MgO (Fm-3m), Ga on Mg's site next to N on O's site, charge -1, spin 1/2, about C4v symmetry, nucleus: O with 5 Mg at 1.97 to 2.08 Å, 2.49 Å from the atom with the most spin
functional: PBEsol on HSE06 geometries
remark: this charge is never the stable one
isotropic ¹⁷O hyperfine coupling a: -130 MHz
axial ¹⁷O hyperfine coupling b (A∥ = a + 2b): -11.6 MHz
quadrupole coupling eQVzz/h of ¹⁷O: 0.05 MHz
net spin on the atom (in its Voronoi cell): 0.094 electrons